When a Cd substitutional on Si (site 2 of 2) in 4H-SiC (1 in 16) is calculated with DFT (LDA) (remark: doubtful: it includes the strain energy of another functional's geometry), the substitution energy is 5.8 eV.